Simulation summary

## Li$_{4}$Al$_{3}$GaSe$_{8}$ (space group I$\bar{4}$m2)
rSCAN results
remark: doubtful: it includes the strain energy of another functional's geometry
enthalpy of mixing ΔH$_{mix}$ from the P$\bar{4}$m2 end members LiGaSe$_{2}$ and LiAlSe$_{2}$: 0.360 meV/atom